We ran r²SCAN on triclinic Cs2Mg3Zr2S8 [#2] and found that its volume is 28.0 Å³ per atom.
When cubic CsK2P [#225] is calculated with PBEsol+D3(BJ)-ATM, the volume is 30.1 Å³ per atom.
We ran r²SCAN on tetragonal TaAl [#141] and found that its volume is 16.7 Å³ per atom.
When Ba3P2O2Se6 [P-3m1] (+0.75% biaxial strain in the (0001) plane) is calculated with PET-OMat-S (machine-learned potential), the volume is 29.3 Å³ per atom.
When tetragonal Ni2AuGa [#123] ((001) plane strained biaxially by +1.2%) is calculated with PBEsol, the volume is 12.9 Å³ per atom.
We ran PBEsol on monoclinic MgY4Se7 [#8] (+2% [010] uniaxial strain) and found that its volume is 24.5 Å³ per atom.
We ran r²SCANh on tetragonal Mg4P2O [#139] and found that its volume is 15.4 Å³ per atom.
We ran PET-MAD-S 1.6+D3(BJ) (machine-learned potential) on monoclinic Po3TeSe8 [#5] and found that its volume is 29.3 Å³ per atom.